- Ca5MgTe5S (space group Cm): DFT-HSE06 calculated energy gap 2.4 eV
- monoclinic Cd5ZnS3Te3 (space group Cm): DFT-HSE06 calculated energy gap 1.5 eV